AgIn2SbTe2 (space group I-4m2), temperature: 300 / Boltzmann equation in the hybrid HSE06 / mean phonon thermal conductivity at 300 K from Boltzmann transport with the HSE06 hybrid functional: 3.11 W/mK / HSE06-BTE phonon thermal conductivity at 300 K, minimised over all directions: 2.16 W/mK / κL,max/κL,min at 300 K (HSE06, BTE): 1.65 / avg. phonon linewidth/frequency (300 K, BTE, HSE06): 2.99 %